DFT results

Compound & Case & Theory & Remark & ⁶⁹Ga quadrupolar coupling constant C_Q [MHz] & Voronoi spin population of the atom [electrons] \\
\hline
gallium(III) nitride (GaN) & P-H pair (P(N)–H(i)), charge 0, spin 1/2, about Cs symmetry, nucleus: Ga with 3 N at 1.93 Å and 1 P at 2.22 Å, 2.51 Å from the atom with the most spin, mean of 2 alike & DD-PBE0 on HSE06 geometries & this charge is never the stable one & 4.67 & 0.018 \\